Formula & Space group & Case & Theory & Remark & net magnetization [μB/atom] \\
\hline
HfZrCrN3 & No. 107 & - & BLYP & - & 0.5 \\
CuGaCr2Se6 & R3 & +1% uniaxial strain along [0001], other dimensions held & LDA & - & 0.4 \\
Mn2Zr3Si3 & No. 38 & - & PBE & - & 0.4 \\
ReMoS2Se2 & No. 187 & - & PBE+D3(BJ) & - & 0.1 \\
CrCl2 (chromium dichloride) & No. 34 & biaxial ε∥ = -1.6%, (001) plane & PBEsol & - & 0.0 \\
VSeTe & - & atomically thin sheet & PBEsol & - & 0.3 \\
MnLiF3 & No. 221 & - & WC & - & 0.0 \\
Zn4Co3FeO8 & No. 8 & - & r2SCAN & - & 0.4 \\
VSSe & - & atomically thin sheet & LDA & - & 0.1 \\
VPt2Se6 & P-3m1 & - & r2SCAN+rVV10 & - & 0.1 \\
Ru2SrBaO6 & No. 44 & biaxial ε∥ = +1%, (001) plane & WC & - & 0.3 \\
Cd2Ni3Co3N2 & No. 47 & +1.5% axial strain in the [100] direction & PBE & - & 0.4 \\
CuInGaO4 & Imma & - & PBE & - & 0.1 \\
CoAgCaAs2 & No. 119 & under biaxial strain of -2.25% in the (110) plane, other dimensions fixed & PBEsol & not the ground state & 0.1 \\
NdOCl (neodymium oxide chloride) & No. 129 & - & PBEsol & - & 1.0 \\
ZrCrCN & No. 123 & lattice fixed to that of VZrCN & revTPSS & - & 0.7 \\